Simulation summary

2H-MoTe2 (P63/mmc) with Zr on 4.17% of the Mo sites (5.4×10²⁰ cm⁻³) (bulk layered crystal, periodic array of neutral dopants, at the undoped r2SCAN+rVV10 lattice, site symmetry mm2, no spin-orbit coupling) was studied in LAK on r²SCAN+rVV10 geometries (remark: not checked against measurements; another form is close in energy, and other methods may prefer it; the valence band edge is ill-defined), where its shift on doping of the fourth-lowest level into which the valence band edge splits (minority spin) equals 0.312 eV and its spectral weight of the fourth-lowest level into which the valence band edge splits (minority spin) equals 41 %. InGaZnO4 (R3m) containing 3.1×10²¹ cm⁻³ of Ti_Zn defects (25% of Zn sites) (crystal with Ga and Zn in separate layers, periodic array of neutral dopants, at the undoped r2SCAN lattice, site symmetry m, no spin-orbit coupling) was studied in LAK on r²SCAN geometries (remark: not checked against measurements; another form is close in energy, and other methods may prefer it; the valence band edge is ill-defined), where its shift on doping of the fourth-lowest level into which the valence band edge splits (majority spin) equals -0.456 eV, its spectral weight of the fourth-lowest level into which the valence band edge splits (majority spin) equals 38 %, its shift on doping of the fifth-lowest level into which the valence band edge splits (majority spin) equals 5.234 eV and its spectral weight of the fifth-lowest level into which the valence band edge splits (majority spin) equals 19 %.